First-principles data

According to DFT (r2SCAN), a neutral vacancy on the silicon sublattice (site 6 of 10) in Si5 Sn1 (P1) (supercell of 36 atoms) has a mean outward shift of the defect site's first shell of neighbours of -0.596 Å and a largest shift of a host atom of 2.215 Å.
At the DFT (r2SCAN) level, a neutral vacancy on the scandium sublattice in N8 Sc3 Zr5 (R-3m) (supercell of 32 atoms) shows a mean outward shift of the defect site's first shell of neighbours of 0.120 Å and a largest shift of a host atom of 0.131 Å.
According to DFT (r2SCAN), a neutral vacancy on the barium sublattice (next to 2 Cu and 10 Ge) in Ba2 Cu1 Ge3 (Fmmm) (supercell of 24 atoms) has a mean outward shift of the defect site's first shell of neighbours of 0.036 Å and a largest shift of a host atom of 0.121 Å.
According to DFT (r2SCAN), a neutral O vacancy (site 1 of 6) in CuZn2WO6 (P1) (30-atom cell) has a mean outward shift of the defect site's first shell of neighbours of 0.045 Å and a largest shift of a host atom of 0.773 Å.
At the DFT-PBEsol level, a neutral vacancy on the gallium sublattice in Ba1 Ca2 Ga2 Zn2 (R-3m) (supercell of 28 atoms) shows a mean outward shift of the defect site's first shell of neighbours of 0.268 Å and a largest shift of a host atom of 0.323 Å.
According to DFT (r2SCAN), a neutral Ge-on-Al antisite in La3RhAl3Ge2 (P31m) (27-atom cell) has a mean outward shift of the defect site's first shell of neighbours of 0.157 Å and a largest shift of a host atom of 0.235 Å.
At the DFT (r2SCAN) level, a neutral Ta vacancy in TaIr2Ga (P4/mmm) (32-atom cell) shows a mean outward shift of the defect site's first shell of neighbours of -0.074 Å and a largest shift of a host atom of 0.275 Å.
According to hybrid DFT (HSE06), a neutral vacancy on the selenium sublattice (site 4 of 7) in Cd7 Mg1 S1 Se7 (P3m1) (supercell of 48 atoms) has a mean outward shift of the defect site's first shell of neighbours of -0.450 Å and a largest shift of a host atom of 0.743 Å.
At the r2SCAN+D3(BJ) level, a neutral vacancy on the tellurium sublattice (site 2 of 2) in Al2 Cl1 I1 Te2 (Cm) (supercell of 36 atoms) shows a mean outward shift of the defect site's first shell of neighbours of -0.161 Å and a largest shift of a host atom of 1.019 Å.
At the DFT (r2SCAN) level, a neutral vacancy on the gold sublattice (next to 1 Au and 7 In) in Au3 In4 (C2/m) (supercell of 28 atoms) shows a mean outward shift of the defect site's first shell of neighbours of -0.139 Å and a largest shift of a host atom of 0.261 Å.
At the DFT (r2SCAN) level, a neutral vacancy on the palladium sublattice (next to 2 Au, 2 Fe and 8 Pd) in Au1 Fe2 Pd6 (Fmmm) (supercell of 27 atoms) shows a mean outward shift of the defect site's first shell of neighbours of -0.027 Å and a largest shift of a host atom of 0.139 Å.
At the DFT (r2SCAN) level, a neutral Br vacancy in Cs2RuCl5Br (I4mm) (36-atom cell) shows a mean outward shift of the defect site's first shell of neighbours of 0.335 Å and a largest shift of a host atom of 0.335 Å.